Computed values

RhRuZr₆ in I4/mmm, (001) plane strained biaxially by -2.4% by r²SCAN+rVV10 → electronic DOS in a window of about ±0.2 eV centered on the Fermi energy 0.893 states/eV per atom, strain energy 14.71 meV per atom, mean in-plane stress (negative in compression) -4.648 GPa
Al₃Co₃Nb₂ in P4mm, +2.25% [110] uniaxial strain, lateral dimensions fixed by AM05 → electronic DOS in a window of about ±0.2 eV centered on the Fermi energy 0.729 states/eV per atom
BaFeLaO₆Ta in I4̄ by r²SCAN-L (remark: doubtful: the run may have ended in a false, metastable or unconverged electronic or spin state) → electronic DOS in a window of about ±0.2 eV centered on the Fermi energy 0.415 states/eV per atom, maximum site-projected spin moment 3.594 Bohr magnetons
Cu₇W in Fm3̄m, in the unit cell of WCo₇ by HSE → electronic DOS in a window of about ±0.2 eV centered on the Fermi energy 0.255 states/eV per atom, near-E_F spin polarization 23.39 %, maximum site-projected spin moment 1.827 Bohr magnetons
LaRu₂Zr₂ in I4/mmm by vdW-DF (remark: doubtful) → electronic DOS in a window of about ±0.2 eV centered on the Fermi energy 0.955 states/eV per atom
Ba₃P₄Pd₂ in C2/m by r²SCAN (remark: doubtful) → electronic DOS in a window of about ±0.2 eV centered on the Fermi energy 0.235 states/eV per atom
Ga₄NP₃ in Pm3̄m by GGA-PBEsol (remark: doubtful) → electronic DOS in a window of about ±0.2 eV centered on the Fermi energy 0.437 states/eV per atom
BaPtIrSi2 in I-4m2 by HSE → electronic DOS in a window of about ±0.2 eV centered on the Fermi energy 0.297 states/eV per atom
InSbSn in I4mm by LDA → electronic DOS in a window of about ±0.2 eV centered on the Fermi energy 0.541 states/eV per atom, ⟨v_F⟩ 10.36 10⁵ m/s
CoW in Pm3̄m by LDA (remark: not the ground state) → electronic DOS in a window of about ±0.2 eV centered on the Fermi energy 1.728 states/eV per atom, ⟨v_F⟩ 3.598 10⁵ m/s, maximum site-projected spin moment 0.000 Bohr magnetons, near-E_F spin polarization -41.14 %
AuNiSn₈ in C222, (001) plane strained biaxially by -3% by LAK → electronic DOS in a window of about ±0.2 eV centered on the Fermi energy 0.355 states/eV per atom
AlCoPtTi in Pmma, [010] axis strained uniaxially by +1.5% by r²SCAN-L → electronic DOS in a window of about ±0.2 eV centered on the Fermi energy 0.711 states/eV per atom
zinc(II) selenide in Fm3̄m by PBEsol+SOC → electronic DOS in a window of about ±0.2 eV centered on the Fermi energy 0.369 states/eV per atom, ⟨v_F⟩ 4.589 10⁵ m/s
CGe₆Si₃ in R3m by rMS-RPBEl → electronic DOS in a window of about ±0.2 eV centered on the Fermi energy 0.054 states/eV per atom
Ag₂CaLi₂Sb₂ in R3̄m, in the unit cell of Li₂CaAg₂As₂ by HSE → electronic DOS in a window of about ±0.2 eV centered on the Fermi energy 0.128 states/eV per atom
SbGa2NAs2 in Imm2 by r²SCAN+D3(BJ) → electronic DOS in a window of about ±0.2 eV centered on the Fermi energy 0.288 states/eV per atom
3R-TaS2 in R3m, +0.5% biaxial strain in the (0001) plane by LDA → electronic DOS in a window of about ±0.2 eV centered on the Fermi energy 0.773 states/eV per atom, ⟨v_F⟩ 2.811 10⁵ m/s, strain energy 0.839 meV per atom, mean in-plane stress (negative in compression) 1.386 GPa
NiSb₂W in P6₃/mmc by r²SCAN+rVV10 → electronic DOS in a window of about ±0.2 eV centered on the Fermi energy 0.375 states/eV per atom
face-centered cubic niobium metal by GGA-PBEsol → electronic DOS in a window of about ±0.2 eV centered on the Fermi energy 1.471 states/eV per atom, ⟨v_F⟩ 5.229 10⁵ m/s
Cu₃MnZn₄ in P4/mmm, (100) plane strained biaxially by -1.5% by MS1 → electronic DOS in a window of about ±0.2 eV centered on the Fermi energy 0.317 states/eV per atom, near-E_F spin polarization -23.16 %, maximum site-projected spin moment 2.899 Bohr magnetons
Mo5Cu in C2/m by HSE12s → electronic DOS in a window of about ±0.2 eV centered on the Fermi energy 0.554 states/eV per atom
FeNi₄Pd₄ in C2/m, (100) plane strained biaxially by +1% by r²SCAN → electronic DOS in a window of about ±0.2 eV centered on the Fermi energy 0.903 states/eV per atom, near-E_F spin polarization -75.85 %, maximum site-projected spin moment 3.468 Bohr magnetons, strain energy 2.641 meV per atom, mean in-plane stress (negative in compression) 3.238 GPa
CrMnCu6 in P4/mmm by TPSS (remark: not the ground state) → electronic DOS in a window of about ±0.2 eV centered on the Fermi energy 0.523 states/eV per atom, near-E_F spin polarization -46.89 %, maximum site-projected spin moment 3.720 Bohr magnetons
Au₆InSr₂ in Fm3̄m, pressurized to 2 GPa by SCAN → electronic DOS in a window of about ±0.2 eV centered on the Fermi energy 0.219 states/eV per atom